Q: What does HSE06 give for Mg2HgZnTe2S2 (space group Fmm2) (remark: doubtful: it includes the strain energy of another functional's geometry)?
A: The excess enthalpy over a mechanical mixture of I$\bar{4}$2m Mg$_{2}$HgZnS$_{4}$ and I$\bar{4}$2m Mg$_{2}$HgZnTe$_{4}$ is 42.94 meV atom⁻¹.